First-principles data

| crystal | space group | system | theory | remark | result |
|---|---|---|---|---|---|
| single Pb atom on freestanding monolayer 1H-MoS2 with one Mo and three adjacent S atoms removed from the upper face | - | - | RPBE on r2SCAN+rVV10 geometries | the same calculation in r2SCAN+rVV10 missed its lab check | E_bind at the most favourable binding site, free-atom reference, positive when bound 2.55 eV; transition-state energy relative to the isolated atom, for passage through the sheet -0.77 eV; ΔE at the most stable site, relative to an adatom on the defect-free sheet -1.95 eV; saddle-point energy for permeation through the sheet, relative to an adatom on the pristine sheet -0.18 eV |
| SiO2 on (001) silicon | - | O atom (bonded to 2 Si at 1.63 Å with an angle of 127°; 2.7 Å from the defect's centre; 2.9 Å into the amorphous SiO2 from the interface) at a Si dangling bond (backed by three Si, a model of the Pb1 centre) with added OH (charge 0; 0.5 Å into the amorphous SiO2 from the interface) in a stack | r2SCAN ΔSCF on HSE06 geometries | atoms' shifts narrowly missed their lab check; one small model of the interface | O 1s core-level shift relative to the same atom in the defect-free structure 0.29 eV |
| freestanding (-111)-oriented monoclinic Hf0.5Zr0.5O2 (P21/c) thin film with a thickness of 6 cation layers | - | Hf and Zr in alternate planes, bare, doped with 1 Ge for Hf per 44 Å² cell, dopants in the outermost cation layer | one-shot HSE06 on r2SCAN+rVV10 orbitals and geometries | not checked against measurements | solution energy E_sol of Ge from rutile-type GeO2, with release of monoclinic HfO2 0.651 eV per Ge |
| gas-phase dissociative electron attachment e⁻ + InMe2(NH3) → InMe(NH3)⁻ (as loosely held pieces) + CH3 | - | - | B2GP-PLYP-D3(BJ)//ωB97X-D3(BJ) | not checked against measurements | thermochemical reaction threshold ΔE(0 K) 1.24 eV |
| amorphous In-Zn oxide (In:Zn = 2:1) | - | Zn atom (neighbours O at 1.92, 2.05, 2.08, 2.10 and 2.11 Å; nearest metal Zn at 2.97 Å), defect-free, quenched sample 1 | HSE06 ΔSCF on r2SCAN geometries | not checked against measurements; a learned potential made the glass | ΔBE(Zn 2p) relative to the Zn mean in the defect-free film -0.56 eV |
| H-covered 4H-SiC(11-20) | - | reaction SiHCl(g) + H* → SiH2Cl* (insertion in a surface bond) at a surface Si atom, 1.07 nm² cell | transition-state theory on ωB97M-V//r2SCAN+rVV10 | not checked against measurements | log10(rate/s⁻¹) per free site from the gas at 1 Torr, 1100 °C 2.1; log10(rate/s⁻¹) per free site from the gas at 1 Torr, 1350 °C 2.1; log10(rate/s⁻¹) per free site from the gas at 1 Torr, 1600 °C 2.1; log₁₀ of the first-order rate constant for reaction from the adsorbed state, in s⁻¹, at 1100 °C 10.7; log₁₀ of the first-order rate constant for reaction from the adsorbed state, in s⁻¹, at 1350 °C 10.9; log₁₀ of the first-order rate constant for reaction from the adsorbed state, in s⁻¹, at 1600 °C 11.1 |
| otherwise clean GaN(10-10) surface | - | reaction In(CH3)2* → InCH3* + CH3* (decomposition of an adsorbed fragment; the group's CH3 moves to a surface Ga atom that is three or more bonds from its site, and its In atom bonds to a surface N atom that is two bonds from its site) at two bonded surface atoms (Ga-H and N-In(CH3)2), 1.32 nm² simulation cell | HSE06-D3(BJ)//r2SCAN+rVV10 | not checked against measurements; the surface rearranged as it relaxed | energy of reaction -0.24 eV; reaction energy for forming the product at the most favorable site found -0.76 eV |
| the gas-phase dissociative ionization e⁻ + In(MeCp)Me2 → In(MeCp)Me + CH3⁺ + 2 e⁻ | - | - | ωB97M-V//ωB97X-D3(BJ) | not checked against measurements | thermochemical reaction threshold ΔE(0 K) 12.28 eV |
| the gas-phase dissociative ionization e⁻ + TaF(OH) → TaF + OH⁺ + 2 e⁻ | - | - | PBE0-D3(BJ)//ωB97X-D3(BJ) | not checked against measurements; a ground state's spin is unsure | thermochemical reaction threshold ΔE(0 K) 18.55 eV |
| gas-phase reaction MoO2F2 → MoOF2 + O | - | - | a collision-limit estimate on r2SCAN-D4//PBE0-D3(BJ) with Lindemann falloff | not checked against measurements | log k upper limit (base 10, k in s⁻¹) at 300 °C and 100 Pa N2 -41.8 |
| a-GaF3 | - | reaction Ga* + 3 F* + 3 Hacac(g) → Ga vacancy + Ga(acac)3(g) + 3 HF(g) at a top Ga atom (originally bonded to 5 F), in-plane supercell area: 1.39 nm2 | rev-vdW-DF2//r2SCAN+rVV10 | r2SCAN+rVV10 missed its lab check on which materials etch; one site of one small amorphous model | overall ΔE per removed atom 1.55 eV |
| amorphous Al2Ca | - | melt-quenched | r2SCAN on PBEsol geometries | a learned potential made the glass | density of states at the Fermi level 0.43 states/(eV atom); energy above the Fd-3m crystal 0.204 eV/atom |
| Li–Rh pair (neutral atoms, isolated) | - | lowest-energy state found, μ > 0 for Rh(δ+) polarity | scalar-relativistic r2SCAN | - | dipole moment at a separation of 1.4 Å -0.47 D; dipole moment at a separation of 1.5 Å -2.50 D; dipole moment at a separation of 1.6 Å -2.58 D; dipole moment at a separation of 1.8 Å -3.25 D; dipole moment at a separation of 2 Å -3.76 D |
| decomposition of surface-bound CH4 to surface-bound CH3 and hydrogen adatom on Co(0001) | - | - | r2SCAN+rVV10//rev-vdW-DF2 | not checked against measurements | reaction energy at infinite separation of the adsorbed species -0.35 eV |
| monoclinic HfO2 | P21/c | F on O's site next to interstitial F, charge -1, spin 1/2, on the O site with 3 Hf at a mean 2.08 Å, about C1 symmetry, nucleus: O with 4 Hf at 2.13 to 2.23 Å, 2.23 Å from the atom with the most spin | DFT-HSE06 | - | ¹⁷O Fermi contact term -4.25 MHz; oxygen-17 anisotropic hyperfine constant b, defined by A∥ = a + 2b -4.15 MHz; quadrupolar coupling constant χ of oxygen-17 -1.07 MHz; EFG asymmetry parameter η 0.46; net spin within the atom's Voronoi cell 0.053 electrons; p-projected spin magnetization within the atom's PAW sphere 0.013 electrons |
| one Fe atom on suspended single-layer 1H-MoTe2 with one O substituting for Te on the upper side | - | at the site with the largest binding energy | r2SCAN+rVV10 | - | nearest-neighbor Fe–Te distance 2.55 Å |
| bare tungsten(110) | - | reaction Hf(NO3)4 → HfN4O12* (with its ring open) at a full inhibitor layer of aniline (bound by aniline → C6H6N* + ½ H2; 2.0 per nm²), surface cell area 1.48 nm², p = 10 Pa | transition-state theory on rev-vdW-DF2//r2SCAN+rVV10 | not checked against measurements; from a constrained structure, not a true saddle; other bonds change too; with estimated vibrations | log10 of the net turnover frequency in s⁻¹ at 150 °C, neglecting competing reactions 4.1; log10 of the net turnover frequency in s⁻¹ at 250 °C, neglecting competing reactions 4.0; log10 of the net turnover frequency in s⁻¹ at 350 °C, neglecting competing reactions 4.0 |
| hexagonal VSi2 | P6222, #180 | vanadium antisite on the Si site | r2SCAN + dilute-defect thermodynamics | not checked against measurements | effective energy of formation of the defect at low temperature, stoichiometric crystal 2.11 eV |
| alpha-quartz SiO2 | P3221 | Mg on Si's site next to Mg on Si's site, charge 0 | DFT-r2SCAN | such values missed their lab check | Si 2p binding energy shift relative to defect-free bulk in the initial-state approximation (single atom 4.4 Å from the defect centre) 0.37 eV; O 1s binding energy shift relative to defect-free bulk in the initial-state approximation (single atom 4.8 Å from the defect centre) 1.05 eV; O 1s binding energy shift relative to defect-free bulk in the initial-state approximation (single atom 4.9 Å from the defect centre) 0.79 eV |
| amorphous oxide with a metal composition of In:Ga:Zn = 4:2:3 | - | O atom (bonded to 3 In and 1 Zn at 2.00 to 2.23 Å), quenched structure 5, no defects | LAK on r2SCAN geometries | such values missed their lab check; a learned potential made the glass; the sign means little, as η is near 1 | ¹⁷O quadrupole coupling constant (C_Q) -2.29 MHz |
| Si-I | - | Ga–C defect pair (Ga_{Si}–C_{i}), charge 0, spin 1/2, about C2v symmetry, nucleus: Si with 1 Ga at 2.32 Å and 3 Si at 2.33 to 2.34 Å, 3.51 Å from the atom with the most spin, mean of 2 alike | r2SCAN on HSE06 geometries | - | net spin within the atom's Voronoi cell 0.035 electrons |
| aqueous cleavage of the Si-P bond of SiH2(OH)-PH2 (a cluster model of phosphorus-doped silicon) by F⁻ | - | associative attack at 1 molar etchant, with 3 more water molecules included explicitly | DLPNO-CCSD(T)/CBS//B3LYP-D4 plus ωB97M-V/SMD solvation | this method missed its lab check | Gibbs energy of activation at 25 °C taken as the largest increase from the reactants or any preceding minimum 44.6 kJ/mol; common logarithm of the transition-state theory (TST) rate per bond per second in 1 molar etchant at 25 °C 5.0 |
| aqueous SiF3-OSi(OH)3 + H2SO4 reaction (Si–O cleavage, SiO2 cluster model) | - | associative mechanism, 3 additional explicit waters, preformed etchant complex at 1 mol/L | ωB97M-V/SMD//B3LYP-D4 | this method missed its lab check; in ωB97M-V/SMD it lies below a neighboring minimum, so is no barrier from that side | ΔG(separated reactants → H-transfer TS3) at 25 °C 45.8 kJ/mol |
| Au adatom on a free-standing 1H-NbS2 monolayer with a V_S2 column vacancy (top and bottom S of the same column missing) | - | at the transition state for crossing the sheet | rev-vdW-DF2 | - | distance from the sheet's mid-plane 0.06 Å; net Bader charge of Au -0.68 e; Au magnetic moment (Hirshfeld) 0.00 Bohr magnetons; N↑ − N↓ 0 Bohr magnetons; nearest-neighbor Au–Nb distance 2.53 Å; E_def of the sheet 1.43 eV |